formula & symmetry & case & method & remark & result \\
\hline
hafnon (hafnium silicate) & - & Zn$_{Hf}$, charge -1, spin 1/2, about Cs symmetry & r²SCAN on HSE06 geometries & this charge is never the stable one & integrated spin density summed over all Hf sites -0.01 electrons; integrated spin density summed over all O sites 1.03 electrons; integrated spin density summed over all Si sites -0.02 electrons; integrated spin density summed over all Zn sites 0.00 electrons \\
monoclinic HfO2 & P21/c & Sr on Hf's site next to W on Hf's site, charge +1, spin 1/2, about C1 symmetry & DD-PBE0 on HSE06 geometries & this charge is never the stable one & integrated spin density summed over all Hf sites -0.03 electrons; integrated spin density summed over all O sites 1.01 electrons; integrated spin density summed over all Sr sites 0.02 electrons; integrated spin density summed over all W sites 0.00 electrons \\
ordered Hf$_{0.5}$Zr$_{0.5}$O$_2$ & Pc & Sr$_{Hf}$–Ta$_{Hf}$ center, polar orthorhombic phase, Hf and Zr in alternate (001) planes, charge -2, spin 1/2, about C1 symmetry & HSE & - & integrated spin density summed over all Hf sites 0.01 electrons; integrated spin density summed over all O sites 0.23 electrons; integrated spin density summed over all Sr sites 0.00 electrons; integrated spin density summed over all Ta sites 0.69 electrons; integrated spin density summed over all Zr sites 0.07 electrons \\